Simulation summary

1. Ge8Se7S (P-1, #2), arsenic dopant on a germanium site, on the 2i (0.35, 0.46, 0.12) site: r2SCAN+rVV10 with HSE06 band edges (1-/1+) charge transition level above the VBM 0.88 eV, (1-/1+) charge transition level below the CBM 0.53 eV
2. CsK2Sb (Fm-3m), Fe on K's site: r2SCAN+rVV10 with HSE06 band edges (1-/1+) charge transition level above the VBM 0.95 eV, (1-/1+) charge transition level below the CBM 0.82 eV
3. BiI3 (P-31m, #162), iodine vacancy: HSE06 (remark: further charges may be stable) (1-/1+) charge transition level above the VBM 1.71 eV, (1-/1+) charge transition level below the CBM 1.17 eV
4. CaAl2Te4 (P4/nbm, #125), lithium dopant on a calcium site: r2SCAN+rVV10 with HSE06 band edges (1-/0) charge transition level above the VBM 0.04 eV, (1-/0) charge transition level below the CBM 1.93 eV
5. monoclinic Ga2O3, beryllium dopant on a gallium site complexed with lithium at an interstitial site: HSE06 (0/1+) charge transition level above the VBM 0.52 eV, (0/1+) charge transition level below the CBM 3.67 eV
6. Sc2WO6 (P42/mnm, #136), scandium on the tungsten site: r2SCAN with HSE06 band edges (remark: further charges may be stable) (3-/2-) charge transition level above the VBM 0.94 eV, (3-/2-) charge transition level below the CBM 2.99 eV
7. V2O5 (C2/m), interstitial O: r2SCAN+rVV10 with HSE06 band edges (remark: further charges may be stable) (0/2+) charge transition level above the VBM 1.83 eV, (0/2+) charge transition level below the CBM 1.31 eV, (2-/0) charge transition level above the VBM 2.71 eV, (2-/0) charge transition level below the CBM 0.42 eV
8. BaSe2 (C2/c, #15), barium vacancy: r2SCAN+rVV10 with HSE06 band edges (remark: further charges may be stable) (1+/2+) charge transition level above the VBM 0.06 eV, (1+/2+) charge transition level below the CBM 1.58 eV, (0/1+) charge transition level above the VBM 0.52 eV, (0/1+) charge transition level below the CBM 1.12 eV, (1-/0) charge transition level above the VBM 0.63 eV, (1-/0) charge transition level below the CBM 1.01 eV
9. orthorhombic Zr3N4, hydrogen at an interstitial site: HSE06 (1-/1+) charge transition level above the VBM 1.84 eV, (1-/1+) charge transition level below the CBM 0.15 eV
10. defect chalcopyrite ZnAl2Te4, tellurium on the zinc site: DD-RSH-CAM (1+/2+) charge transition level above the VBM 0.25 eV, (1+/2+) charge transition level below the CBM 2.45 eV, (0/1+) charge transition level above the VBM 0.69 eV, (0/1+) charge transition level below the CBM 2.01 eV, (1-/0) charge transition level above the VBM 1.66 eV, (1-/0) charge transition level below the CBM 1.04 eV
11. GaVO4 (Cmcm, #63), hydrogen at an interstitial site: HSE06 (0/1+) charge transition level above the VBM 2.91 eV, (0/1+) charge transition level below the CBM 1.85 eV
12. wurtzite ZnO, nitrogen dopant on an oxygen site complexed with lithium at an interstitial site: PBE0 (remark: N_O–Li_i(+4) may not be converged) (1+/4+) charge transition level above the VBM 0.44 eV
13. β-Si3N4 (P63/m, #176), aluminum dopant on a silicon site complexed with the nitrogen vacancy: HSE06 (0/2+) charge transition level above the VBM 0.95 eV, (0/2+) charge transition level below the CBM 4.82 eV, (1-/0) charge transition level above the VBM 3.57 eV, (1-/0) charge transition level below the CBM 2.21 eV, (2-/1-) charge transition level above the VBM 3.92 eV, (2-/1-) charge transition level below the CBM 1.85 eV
14. Ge3Si13 (P1, #1), antimony dopant on a germanium site, on the 1a site, fractional coordinates 0.5, 0.82, 0.06: r2SCAN with HSE06 band edges (remark: further charges may be stable) (0/1+) charge transition level above the VBM 1.08 eV, (0/1+) charge transition level below the CBM 0.03 eV
15. BaMg(CO3)2 (R-3c, #167), hydrogen at an interstitial site: DD-RSH-CAM (remark: further charges may be stable) (1-/1+) charge transition level above the VBM 5.16 eV, (1-/1+) charge transition level below the CBM 3.91 eV
16. beta-SiC, boron dopant on a carbon site complexed with the silicon vacancy: r2SCAN (remark: B_C–v_Si(0) can rearrange into a lower defect; B_C–v_Si(-1) can rearrange into a lower defect) (1-/0) charge transition level above the VBM 0.79 eV
17. monoclinic ZrO2 (P21/c, #14), carbon dopant on an oxygen site complexed with a scandium dopant on a zirconium site: PBE0 (3-/1+) charge transition level above the VBM 3.70 eV
18. MgSi2B12 (Pnma), As on Si's site, site 4c at 0.42 0.25 0.1: r2SCAN with HSE06 band edges (0/1+) charge transition level above the VBM 2.55 eV, (0/1+) charge transition level below the CBM 0.09 eV
19. scheelite LuNbO4 (I41/a), Mn on Nb's site: r2SCAN with HSE06 band edges (1+/2+) charge transition level above the VBM 0.74 eV, (1+/2+) charge transition level below the CBM 4.61 eV, (0/1+) charge transition level above the VBM 1.26 eV, (0/1+) charge transition level below the CBM 4.09 eV, (1-/0) charge transition level above the VBM 2.71 eV, (1-/0) charge transition level below the CBM 2.64 eV
20. AgGaS2 (Pna21, #33), silicon dopant on a gallium site: r2SCAN with HSE06 band edges (0/1+) charge transition level above the VBM 2.35 eV, (0/1+) charge transition level below the CBM 0.03 eV
21. TiSn7O16 (Immm), interstitial O: HSE06 (remark: further charges may be stable) (2-/0) charge transition level above the VBM 3.23 eV, (2-/0) charge transition level below the CBM 0.16 eV
22. Ba3Al4O9 (P-1, #2), chlorine dopant on an oxygen site, on the 2i (0.04, 0.79, 0.37) site: DD-RSH-CAM (remark: further charges may be stable) (0/1+) charge transition level above the VBM 6.51 eV, (0/1+) charge transition level below the CBM 0.96 eV, (1-/0) charge transition level above the VBM 6.71 eV, (1-/0) charge transition level below the CBM 0.75 eV
23. zincblende InP, nitrogen dopant on a phosphorus site complexed with a silicon dopant on an indium site: HSE06 (remark: at or just beyond a band edge in HSE06) (0/1+) charge transition level above the VBM 1.41 eV, (0/1+) charge transition level below the CBM -0.06 eV
24. rocksalt CaSe, lithium at an interstitial site: HSE06 (0/1+) charge transition level above the VBM 2.92 eV, (0/1+) charge transition level below the CBM 0.05 eV